Simulation summary

1. the reaction Pt(CH3)3Cp(g) + 8 HCOOH(g) → Pt(s) + 16 CO(g) + 15 H2(g): r²SCAN+rVV10//rev-vdW-DF2 (remark: this method missed its lab check, putting depositions too far uphill) ΔE_rxn (electronic) 20.83 eV, reaction free energy ΔG(T = 200 °C, p_i = 1 bar for each gas) 2.97 eV, reaction free energy ΔG(T = 300 °C, p_i = 1 bar for each gas) 0.02 eV, reaction free energy ΔG(T = 400 °C, p_i = 1 bar for each gas) -2.95 eV